DFT results

| Compound | Space group | Case | Theory | Remark | Result |
|---|---|---|---|---|---|
| t-ZrO2 | - | P replacing Zr, at the chemical-potential limit giving the lowest formation energy, Δμ(P) = 0 eV, Δμ(Zr) = -4.04 eV (elemental references) | r²SCAN with HSE06 band edges | not checked against measurements | defect formation energy at the valence band maximum (q = +1) -2.11 eV; defect formation energy at the valence band maximum (q = -1) 6.99 eV; defect formation energy E^f for a mid-gap Fermi level 0.75 eV |
| rutile SnO2 | P42/mnm, tetragonal | Na replacing Sn, Δμ_i = 0 for all elements, relative to the elemental phases | rev-vdW-DF2 with HSE06 band edges | not checked against measurements | defect formation energy E^f for a mid-gap Fermi level 7.11 eV; most stable charge state with the Fermi level at midgap -1 e |
| [TiO(C2H2O4)(H2O)4]²⁺ in aqueous solution | - | octahedral, singlet, ligand bound by 1 carboxyl O, protonated at carboxyl O ×2; ligand, in any protonation state: oxalate | B3LYP-D4/C-PCM with 12 explicit outer waters | a structure keeps a stray imaginary mode | mean titanium–carboxyl oxygen bond length 2.500 Å; mean Ti–oxo bond distance 1.631 Å; mean bond length ⟨Ti–O_w⟩ 2.049 Å; number of solute–outer water hydrogen bonds with the solute as donor 9; number of hydrogen bonds accepted from outer-sphere water molecules 2 |
| gaseous [Al(SH)3]2 | - | - | PBE0-D3(BJ) | - | molecular dipole 2.06 D; ε_HOMO -7.50 eV; theoretical ΔE_HOMO-LUMO 6.44 eV; zero-point vibrational energy 156.8 kJ/mol; entropy at 298 K and standard pressure 532 J/(mol K); strongest infrared absorption peak, harmonic wavenumber 432 1/cm |
| amorphous InGaZnO4 quenched at 3 K/ps | - | O atom (bonded to 1 In, 2 Ga and 1 Zn; 2.93 Å from the defect) at an O vacancy holding one H (charge -1; as H on metal; the missing O was bonded to 3 In; nearest metals In at 1.9 Å, In at 1.9 Å, In at 2.0 Å, Zn at 2.9 Å and Ga at 3.5 Å) | r2SCAN | such values missed their lab check; a learned potential made the glass; metals trap two of the electrons, and in HSE06 such forms are almost never as stable as charge +1; includes a lasting rearrangement of the glass | electric quadrupole coupling constant C_Q of the O-17 nucleus 3.39 MHz; EFG asymmetry parameter η 0.78 |
| α-cristobalite SiO2(101) with 4.9 single silanols per nm², after adsorbing 2.5 HCl per nm² | - | 1.63 nm² cell | r²SCAN+rVV10 | - | ⟨q_Bader⟩ before modification, lifted surface O bonded to 2 added H -1.46 e; average Bader charge after modification on lifted surface O bonded to 2 added H -1.21 e |
| gas-phase reaction Bi(NMe2)3 → BiH(NMe2)2 + MeN=CH2 | - | - | PBE0-D3(BJ) | not checked against measurements | reaction enthalpy ΔH_r at T = 298 K 105.8 kJ/mol; ΔS(298 K, 1 bar) for the reaction 178 J/(mol K) |
| amorphous In-Zn mixed oxide with a molar In-to-Zn ratio of 2:1 | - | O atom (bonded to 3 In and 1 Zn; 3.38 Å from the defect) at interstitial H (charge -1; as H on metal; nearest metals Zn at 1.7 Å, In at 1.8 Å, Zn at 3.0 Å, In at 3.2 Å and In at 3.3 Å) | r2SCAN | such values missed their lab check; a learned potential made the glass; usually not the lowest form at this charge | electric quadrupole coupling constant C_Q of the O-17 nucleus 3.16 MHz; EFG asymmetry parameter η 0.33 |